Computed values

At the DFT (r2SCAN) level, the rearranged defect that replaces one Al with N in OsAl (space group Pm-3m) (remark: not checked against measurements; may not be converged with the cell's size; may depend on the cell's size; probably only metastable against splitting into two defects) shows a formation energy relative to that of off-center N on Al's site of -0.11 eV.